Computed values

crystal & space group & case & theory & remark & ²⁹Si isotropic hyperfine coupling constant [MHz] & anisotropic ²⁹Si hyperfine constant b (A∥ = a + 2b) [MHz] \\
\hline
diamond cubic Si & Fd-3m & Au on Si's site next to Ge on Si's site, charge +1, spin 1, about Cs symmetry, nucleus: Si with 4 Si at 2.34 to 2.36 Å, 3.88 Å from the atom with the most spin, mean of 2 alike & DFT-HSE06 & the ground state is unsure; the isotropic part lacks core polarization & -4.64 & -2.15 \\
4H-silicon carbide & - & C_Si–C_Si, 4H polytype, charge +1, spin 1/2, on the quasi-cubic site of Si and the quasi-cubic site of Si, about C1 symmetry, nucleus: Si with 4 C at 1.87 to 1.90 Å, 1.9 Å from the atom with the most spin & r2SCAN on HSE06 geometries & the isotropic part lacks core polarization & 34.6 & 0.80 \\